First-principles data

[B2GP-PLYP-D3(BJ)//ωB97X-D3(BJ)] gaseous InO, name: indium monoxide (remark: not checked against measurements): vertical ionisation energy (VIE) = 9.12 eV, adiabatic ionisation potential (AIP) for forming the cation as weakly bound fragments = 8.81 eV, vertical electron affinity EA_v = 2.25 eV, adiabatic electron affinity = 2.40 eV, negative-ion vertical detachment energy = 2.51 eV